First-principles data

1. InZnRbBr6 in #149: r2SCAN+D3(BJ)-ATM lowest optical phonon at the zone centre (negative if imaginary) 45.48 cm⁻¹, mean electronic relative permittivity 3.156, long-wavelength refractive index (mean over directions) 1.776, birefringence (extraordinary less ordinary index) -0.167
2. B3PSb2 in #156: DFT-PBEsol lowest optical phonon at the zone centre (negative if imaginary) 86.23 cm⁻¹
3. AgMgCl3 in #148: r2SCAN+D3(BJ) lowest optical phonon at the zone centre (negative if imaginary) 39.60 cm⁻¹, mean electronic relative permittivity 3.296, long-wavelength refractive index (mean over directions) 1.815, birefringence (extraordinary less ordinary index) -0.012
4. Al2NP in #156, at 1.5 GPa: DFT-PBEsol lowest optical phonon at the zone centre (negative if imaginary) 60.07 cm⁻¹
5. SnAuNiPd in #119: DFT-PBEsol lowest optical phonon at the zone centre (negative if imaginary) 115.2 cm⁻¹
6. Cd3HgSTe3 in P3m1, -0.5% uniaxial strain along [11-20]: DFT-r2SCAN lowest optical phonon at the zone centre (negative if imaginary) 18.87 cm⁻¹
7. AgY in #63: AM05 lowest optical phonon at the zone centre (negative if imaginary) 89.57 cm⁻¹
8. ordered In0.625Ga0.375Sb in #160: DFT-r2SCAN (remark: metallic, and in good metals electrons carry most of the heat; the lattice part leaves out scattering by electrons, so may be too high) lowest optical phonon at the zone centre (negative if imaginary) 19.84 cm⁻¹, mean lattice thermal conductivity at 300 K 10.02 W/(m K), lattice thermal conductivity across the c axis at 300 K 10.88 W/(m K), lattice thermal conductivity along the c axis at 300 K 8.296 W/(m K), mean lattice thermal conductivity at 300 K with a single isotope of each element 10.10 W/(m K)
9. beryllium sulfide in #164, using the BeSe cell parameters: SevenNet-l3i5+D3(BJ) (machine-learned potential) lowest optical phonon at the zone centre (negative if imaginary) 158.0 cm⁻¹
10. ordered CdS0.75Se0.125Te0.125 in #160, uniaxial [0001] strain of +1%: DFT-r2SCAN lowest optical phonon at the zone centre (negative if imaginary) 17.15 cm⁻¹
11. silicon carbide in #187, uniaxial [11-20] strain of +0.5%: r2SCAN+rVV10 lowest optical phonon at the zone centre (negative if imaginary) 62.17 cm⁻¹, mean lattice thermal conductivity at 300 K 102.2 W/(m K), lattice thermal conductivity across the c axis at 300 K 150.7 W/(m K), lattice thermal conductivity along the c axis at 300 K 5.299 W/(m K), mean lattice thermal conductivity at 300 K with a single isotope of each element 104.9 W/(m K) [observed: SiC (6H, P63mc): thermal conductivity = 4.9 W/(cm K), or 490 W/(m K) (single crystal, in the basal plane, 300 K, n-type, N impurity 1e17 per cm3, longitudinal heat flow); unstrained SiC (4H, P63mc): thermal conductivity = 345 W/(m K) (single crystal, along c, 300 K, semi-insulating); unstrained SiC (6H, P63mc): thermal conductivity = 4.9 W/(cm K) (298 K)]
12. CuGePS in #160: DFT-HSE06 lowest optical phonon at the zone centre (negative if imaginary) 76.89 cm⁻¹
13. Al2Sr3Se6 in #139: MACE-MPA-0 (machine-learned potential) lowest optical phonon at the zone centre (negative if imaginary) 37.16 cm⁻¹
14. RuCu4 in R-3m: DFT-r2SCAN lowest optical phonon at the zone centre (negative if imaginary) 68.36 cm⁻¹
15. Al3P2Sb in P3m1, -1.6% uniaxial strain along [11-20]: DFT-PBEsol lowest optical phonon at the zone centre (negative if imaginary) 56.76 cm⁻¹, mean lattice thermal conductivity at 300 K 24.77 W/(m K), lattice thermal conductivity across the c axis at 300 K 30.10 W/(m K), lattice thermal conductivity along the c axis at 300 K 14.12 W/(m K), mean lattice thermal conductivity at 300 K with a single isotope of each element 25.02 W/(m K)
16. monoclinic gallium(III) sulfide in #9: DFT-PBEsol lowest optical phonon at the zone centre (negative if imaginary) 67.88 cm⁻¹, mean electronic relative permittivity 6.292, long-wavelength refractive index (mean over directions) 2.508 [observed: Ga2S3 (γ, F-43m): electronic permittivity = 5.8 (298 K, infrared reflectivity)]
17. MnVNb2 in #225: DFT-PBEsol lowest optical phonon at the zone centre (negative if imaginary) 225.2 cm⁻¹
18. C11b AlCr2 in #139, (110) biaxial strain, ε = +0.8%: DFT-HSE06 lowest optical phonon at the zone centre (negative if imaginary) 245.2 cm⁻¹
19. TiBiTe2 in P-6m2: DFT-PBEsol lowest optical phonon at the zone centre (negative if imaginary) 32.01 cm⁻¹
20. Zn2Ge2Bi3As in #5, using the Zn2Sn2Bi3As cell parameters: DFT-r2SCAN lowest optical phonon at the zone centre (negative if imaginary) 43.97 cm⁻¹
21. tetradymite-type Sb2SeTe2, at 1 GPa: PBEsol+D3(BJ)-ATM lowest optical phonon at the zone centre (negative if imaginary) 55.39 cm⁻¹
22. ordered Cd0.5Hg0.5Se in #8, (001) plane strained biaxially by +1.5%, remaining dimensions unchanged: Stillinger-Weber (force field) lowest optical phonon at the zone centre (negative if imaginary) 53.13 cm⁻¹
23. copper(I) cyanide in #183: r2SCAN+D3(BJ) lowest optical phonon at the zone centre (negative if imaginary) 193.4 cm⁻¹
24. Ta2Te in #129: rVV10 lowest optical phonon at the zone centre (negative if imaginary) 31.92 cm⁻¹